Q: What does LDA give for the (11-20) Cd₃S₂Se surface in P3m1 (8.5 Å film)?
A: The electron affinity is 4.63 eV.

Task: estimate the SCAN result for the (001) surface of zincospiroffite (Zn₂Te₃O₈) (11.5 Å film).
Answer: electron affinity 2.48 eV

When AlAs (F-43m) is measured, the electron affinity is 3.5 eV (300 K).
Task: estimate the rSCAN result for the (10-10) wurtzite AlAs surface (14.0 Å film).
Answer: electron affinity 3.82 eV

Q: What does PBE give for an atomically thin sheet of ordered Sn₂.₅Ge₂.₅H₂?
A: The electron affinity is 4.16 eV.

Experiment gives InN (P63mc) an electron affinity of 5.7 eV.
Task: estimate the LDA result for the (11-20) hexagonal InN surface (5.3 Å film).
Answer: electron affinity 5.13 eV

Task: estimate the RPBE result for an atomically thin sheet of ScTeCl (under +1% of biaxial strain in its plane) (remark: doubtful).
Answer: electron affinity 3.58 eV

Task: estimate the HSE06@PBE result for an atomically thin sheet of Sb₂S₃ in C2/m (1 layer).
Answer: electron affinity 4.52 eV

Task: estimate the LDA result for a (110) film of HfSnS4 (about 8 Å thick ({100} on the underlying cubic axes)).
Answer: electron affinity 5.55 eV

Task: estimate the LDA result for an atomically thin sheet of HfSn₂S₄Se₂ in Cm (2 layers) (remark: doubtful).
Answer: electron affinity 6.12 eV

Q: What does PBE+D3(BJ) give for the (010) Sr₃As₄ surface in Fdd2 (13.3 Å film)?
A: The electron affinity is 2.70 eV.

Q: What does PBE give for the (0001) surface of 4H-Ge in P63/mmc (6.6 Å film, hydrogen-capped)?
A: The electron affinity is 3.87 eV.

Measurements on SiO2 (amorphous) find an electron affinity of 0.9 eV (298 K).
Task: estimate the r²SCAN result for the (0001) surface of alpha-quartz SiO2 in P3221 (9.1 Å film).
Answer: electron affinity 4.29 eV